r²SCAN+rVV10 predicts that wurtzite Al0.67Sc0.33N carrying Ti on the cation sublattice at 8.33% site occupancy and C on the anion sublattice at 8.33% site occupancy (stress-free, one quasi-random Al28Sc16Ti4C4N44 cell) has an effective coordination number of Al of 4.0, a mean bond length of Al of 1.915 Å, an effective coordination number of Sc of 4.0, a mean bond length of Sc of 2.091 Å, an effective coordination number of Ti of 4.0 and a mean bond length of Ti of 1.964 Å. vdW-DF2 gives enol-Hacac/W(110) (clean surface) (coverage 0.88 per nm², intact) a shortest bond from adsorbate O to surface W of 2.08 Å. ωB97M-V/SMD//B3LYP-D4 gives aqueous Si(C3H7)(OH)2-OSiH3 (before any attack on the bond shown by the dash) a Si-O Wiberg bond order (bond to the leaving group) of 0.72, an intrinsic atomic orbital charge on the central Si of 1.85 e, an intrinsic atomic orbital charge on the leaving O of -1.02 e, a HOMO energy of -10.518 eV and a LUMO energy (may be a diffuse state) of 0.774 eV. PBEsol on r²SCAN geometries predicts that the inclusion of four hexagonally stacked layers on (111) in C (carbon) in Fd-3m (both faces together) (remark: not checked against measurements) has a fault energy of 548 mJ/m². harmonic transition-state theory on RPBE//rev-vdW-DF2 gives the reaction NH2* + O* → NH* + OH* on Al/Sc-terminated Al3Sc(111) a log10 of the forward rate constant in s⁻¹ (200 °C, per site at unit coverages) of 2.7, a log10 of the forward rate constant in s⁻¹ (300 °C, per site at unit coverages) of 4.5, a log10 of the forward rate constant in s⁻¹ (400 °C, per site at unit coverages) of 5.8 and a log10 of the backward rate constant in s⁻¹ (300 °C, per site at unit coverages) of 9.1. r²SCAN gives an O atom (neighbours Zn at 1.83 Å (which has 3 O), Zn at 1.87 Å (4 O), Zn at 1.90 Å (3 O); 3.05 Å from the defect) at an O vacancy (charge +1; the missing O was bonded to 1 Ga and 3 Zn; nearest metals Zn at 1.6 Å, Zn at 1.9 Å, Zn at 2.2 Å, Ga at 3.2 Å and Zn at 3.2 Å) in amorphous Ga-Zn mixed oxide with a molar Ga-to-Zn ratio of 1:2 (remark: not checked against measurements; a learned potential made the glass; this form is never the stable one in HSE06) an isotropic ¹⁷O hyperfine coupling of -69.7 MHz, a principal ¹⁷O hyperfine value (smallest in size) of -58.7 MHz, a principal ¹⁷O hyperfine value (middle in size) of -59.2 MHz and a principal ¹⁷O hyperfine value (largest in size) of -91.2 MHz. harmonic transition-state theory on rev-vdW-DF2 predicts that cleavage of iodine from surface-bound SiH3I, with SiH3 and I both staying adsorbed, on tetragonal WSi2(112) terminated by silicon (remark: this method missed its lab check on barriers) has a log10 of the forward rate constant in s⁻¹ (200 °C) of 10.9, a log10 of the forward rate constant in s⁻¹ (300 °C) of 11.1, a log10 of the forward rate constant in s⁻¹ (400 °C) of 11.2, a log10 of the backward rate constant in s⁻¹ (300 °C, per site at unit coverages) of -0.5 and a log10 of the reaction probability per collision from the gas (300 °C) of -0.6. ωB97M-V//r²SCAN+rVV10 predicts that the reaction Zr* + 2 BF3(g) → [2 B in Zr's place, with 2 F adsorbed]* + ZrF4(g) at a top Zr atom (originally bonded to 6 O) on bare monoclinic ZrO2(-111) (1.33 nm² cell) (remark: not checked against measurements) has a reaction energy of the conversion of -2.20 eV. HISS gives oxygen vacancy (V_O) in the vicinity of the HfO2/Si(001) interface (0.3 Å into the amorphous HfO2 from interface 1, the upper (001) face of Si against HfO2, at a site bonded to 1 Hf + 2 Si) (remark: one site in one model; one charge is only metastable; the defect moves or rebonds away from this site; a nearby site is lower; a lower structure may be missing; the same calculation in HSE06 missed its lab check) a transition level above valence band of Si (+2/0) of -0.05 eV. rev-vdW-DF2 predicts that Fe adatom on a free-standing 1H-NbS2 monolayer with a V_S2 column vacancy (top and bottom S of the same column missing) (where it lands) has a Bader charge of Fe of -0.44 e, a Hirshfeld moment of Fe of 0.00 μB, a net spin moment of 0 μB and a shortest Fe-Nb distance of 2.31 Å. LAK + Boltzmann transport with a constant mean free path predicts that CsCl-type MgTl (r2SCAN structure) (remark: not checked against measurements) has a transverse orbital magnetoresistance Δρ/ρ (averaged over three axes, with field times mean free path at 100 T nm) of 1.7 %, a transverse orbital magnetoresistance Δρ/ρ (averaged over three axes, with field times mean free path at 1000 T nm) of 41 %, a longitudinal orbital magnetoresistance Δρ/ρ (averaged over three axes, with field times mean free path at 100 T nm) of 0.79 % and a longitudinal orbital magnetoresistance Δρ/ρ (averaged over three axes, with field times mean free path at 1000 T nm) of 14 %. DD-RSH-CAM gives a cobalt interstitial (Co_i) in zinc-blende aluminum phosphide (remark: a lower state may be missing; less sure for a partly filled d or f shell; this method missed its lab check) a transition level above valence band (+2/+1) of 0.93 eV and a transition level below conduction band (+2/+1) of 1.56 eV. LAK with a full core hole on r²SCAN geometries gives an O atom (neighbours Ga at 1.84 Å (which has 4 O), Ga at 1.95 Å (5 O), In at 2.13 Å (5 O)) in amorphous InGaZnO4 quenched at 270 K/ps (defect-free, quenched sample 3, 1 eV broadening, energy scale calibrated to ZnO's measured peak) (remark: not checked against measurements; a learned potential made the glass) a peak cross-section of the O K-edge absorption (1st of 4 peaks) of 1.01 Mb, a peak cross-section of the O K-edge absorption (2nd of 4 peaks) of 0.82 Mb, a peak cross-section of the O K-edge absorption (3rd of 4 peaks) of 0.70 Mb and a peak cross-section of the O K-edge absorption (4th of 4 peaks) of 0.40 Mb. r²SCAN gives a fluorine-on-oxygen substitution (F_O) in HfZrO4 (HZO) in P21 (an ordered alloy, on the 2a site with 2 Zr + 1 Hf + 1 O neighbours at a mean 2.21 Å) a unpaired electrons (charge +1) of 0.0, a unpaired electrons (charge 0) of 1 and a unpaired electrons (charge -1) of 0.0. r²SCAN predicts that a phosphorus-on-oxygen substitution (P_O) in alpha-quartz germanium dioxide has a distance from the P atom to its nearest neighbour, O (charge +5) of 1.55 Å, a displacement of the P atom from the lattice site (charge +5) of 1.21 Å, a distance from the P atom to its nearest neighbour, O (charge +4) of 1.53 Å, a displacement of the P atom from the lattice site (charge +4) of 2.14 Å, a distance from the P atom to its nearest neighbour, O (charge +3) of 1.55 Å and a displacement of the P atom from the lattice site (charge +3) of 0.84 Å. PBEsol predicts that a Mo monomer on Ru(10-10) has an energy change on exchange with a surface atom of -0.137 eV. r²SCAN gives an O atom (bonded to 2 In and 2 Zn; 2.70 Å from the defect) (the higher in coupling of 2 such) at interstitial H (charge -1; as a hydroxyl; nearest metals Zn at 2.2 Å, Zn at 2.3 Å, In at 2.5 Å, In at 2.6 Å and In at 2.6 Å) in amorphous In-Zn mixed oxide with a molar In-to-Zn ratio of 1:3 (remark: such values missed their lab check; a learned potential made the glass; it may ionize in a larger cell; metals trap two of the electrons, and in HSE06 such forms are almost never as stable as charge +1; includes a lasting rearrangement of the glass) a quadrupole coupling C_Q of ¹⁷O of 4.22 MHz and a field-gradient asymmetry η of 0.52. ωB97M-V//ωB97X-D3(BJ) gives gaseous Mo(O)H (name: hydridooxomolybdenum) a change in the cation's energy on relaxing from the neutral's geometry of -0.18 eV. ωB97M-V/SMD//B3LYP-D4 with 12 explicit outer waters predicts that Al(CH3O3S)(H2O)5²⁺ (aq) (octahedral, singlet, ligand bound by 1 sulfuryl O; ligand, in any protonation state: methanesulfonate) has a total intrinsic atomic orbital charge on the outer waters of 0.78 e. r²SCAN+rVV10 gives initially clean Cu(100) after adsorption of 11.8 O atoms per nm² (1.01 nm² cell) (remark: a rebuilt layer, which a real surface needn't reach; from a provisional projection) a mean O-Cu ICOHP (added O bonded to 4 Cu) of -2.40 eV and a mean O-Cu bond order ICOBI (added O bonded to 4 Cu) of 0.29. r²SCAN ΔSCF on r²SCAN+rVV10 geometries predicts that a C atom (bonded to O and 2 C, and to Si of the surface) of intact adsorbed hexafluoroacetylacetone (enol) on bare Si(100), with buckled dimers (p(2×2)) (coverage 0.85 per nm²) (remark: its lab check passed, but had no case like this) has a core-level C 1s binding energy (from the vacuum level of the adsorbate-free surface, calibrated to one measured line) of 291.46 eV. HSE06-D3(BJ)//r²SCAN+rVV10 predicts that the reaction Ge-O-H* + Hf(NMe2)4 → Ge-O-Hf(NMe2)3* + HNMe2 (next cycle's ligand exchange; following O-H* + GeCl4 → O-GeCl3* + HCl and then O-GeCl3* + H2O → O-GeCl2(OH)* + HCl and then O-GeCl2(OH)* + H2O → O-GeCl(OH)2* + HCl and then O-GeCl(OH)2* + H2O → O-Ge(OH)3* + HCl; the grafted Ge is bonded to one O of the surface) on silanol-terminated SiO2(101) in the α-cristobalite structure, α_OH = 4.9 OH/nm² (single silanols only) (1.63 nm² cell) (remark: r2SCAN+rVV10 missed its lab check on barriers; a barrierless path may exist; a lower path may exist; includes a rearrangement after desorption) has an overall barrier (largest rise from any state to a later one, desorption included) of 0.31 eV. r²SCAN predicts that a magnesium-on-silicon substitution neighboring a carbon interstitial (Mg_Si–C_i) in 4H-silicon carbide (4H polytype, charge -2, Cs symmetry, atom: the defect's C, with 1 C, 2 Si and 1 Mg as neighbours) has an on-site force constant (stiffest axis, with all other atoms held) of 68.2 eV/Å², an on-site force constant (middle axis, with all other atoms held) of 22.1 eV/Å² and an on-site force constant (softest axis, with all other atoms held) of 13.0 eV/Å². HSE06 predicts that a molybdenum interstitial (Mo_i) in alpha-alumina in R-3c (in its lowest form at each charge) (remark: the supercell may bias an open shell's anisotropy; not checked against measurements) has a change in formation energy at a hydrostatic volume change of -1.5% (charge +1, Fermi level at the valence band top) of 440 meV, a change in formation energy at a hydrostatic volume change of +1.5% (charge +1, Fermi level at the valence band top) of -430 meV, a change in formation energy at -2% biaxial strain in the (001) plane (charge +1, Fermi level at the valence band top) of 872 meV, a change in formation energy at +2% biaxial strain in the (001) plane (charge +1, Fermi level at the valence band top) of -665 meV, a change in formation energy at -1% strain under uniaxial stress along [100] in the most favourable orientation (charge +1, Fermi level at the valence band top) of 141 meV and a change in formation energy at +1% strain under uniaxial stress along [100] in the most favourable orientation (charge +1, Fermi level at the valence band top) of -137 meV. r²SCAN-D4//ωB97X-D3(BJ) gives the gas-phase dissociative ionization e⁻ + SnHEt3 → SnHEt2 + C2H5⁺ + 2 e⁻ (remark: not checked against measurements) a thermochemical threshold energy at 0 K of 10.72 eV. HSE06 + a hydrogenic model with r²SCAN's band mass predicts that an antimony-on-tin substitution (Sb_Sn) in Zn2SnO4 (zinc orthostannate) in P4122 (remark: the host's gap may be too narrow; this method missed its lab check) has a transition level above valence band (+1/0) of 3.30 eV and a transition level below conduction band (+1/0) of 0.03 eV. HSE06 on r²SCAN geometries predicts that a Ga atom (neighbours O at 1.86, 1.88, 1.90, 1.98 and 1.98 Å; nearest metal Ga at 2.88 Å; 3.92 Å from the defect) at an O vacancy (charge +2; the missing O was bonded to 2 In and 1 Ga; nearest metals In at 2.1 Å, In at 2.7 Å, Ga at 3.0 Å, Ga at 3.1 Å and Ga at 3.2 Å) in amorphous In-Ga mixed oxide with a molar In-to-Ga ratio of 1:1 (remark: such values missed their lab check; a learned potential made the glass; includes a lasting rearrangement of the glass) has a quadrupole coupling C_Q of ⁷¹Ga of 11.8 MHz and a field-gradient asymmetry η of 0.81. r²SCAN+rVV10 gives the ligand transfer F* + TiCl4 → Cl* + TiFCl3, which hands Cl to a top Hf atom (originally bonded to 5 F and 3 O) on fluorinated monoclinic HfO2(-111), with 18.3 F per nm² (1.31 nm² cell) (remark: the saddle may be that of another motion; the starting site has a lower form; the surface is metastable, as it has a lower form) a zero-point correction to the activation barrier (from the adsorbed state) of -0.01 eV and a zero-point correction to the transition-state energy (relative to the separated reactants) of 0.02 eV. r²SCAN gives substitutional boron neighboring a hydrogen interstitial (B_Ge–H_i) in diamond-cubic germanium in Fd-3m (at the measured lattice, charge 0, C3v symmetry, atom: the defect's H, with 1 B and 1 Ge as neighbours) a single-atom (Einstein) wavenumber (stiffest axis, with all other atoms held) of 1862 cm-1, a single-atom (Einstein) wavenumber (middle axis, with all other atoms held) of 493 cm-1 and a single-atom (Einstein) wavenumber (softest axis, with all other atoms held) of 488 cm-1. LAK on r²SCAN geometries gives GaN:Zn (P63mc, [Zn] = 1.2×10²¹ cm⁻³, 2.78% of Ga sites) (periodic array of neutral dopants, at the undoped r2SCAN lattice, no spin-orbit coupling) (remark: not checked against measurements) a Fermi level below the valence band edge (undoped host with as many holes in jellium) of 0.159 eV. ωB97M-V//r²SCAN+rVV10 gives the etch reaction 1/2 In2O3(s) + 3 Hacac(g) → In(acac)3(g) + 1.5 H2O(g) of In2O3(s) in Ia-3 (remark: only r2SCAN+rVV10 has a lab check's verdict) an overall reaction energy per atom removed of -0.02 eV. r²SCAN-D4//PBE0-D3(BJ) predicts that the gas-phase reaction SiH2Cl2 → SiHCl2 + H (remark: not checked against measurements) has a reaction enthalpy at 298 K of 362.7 kJ/mol.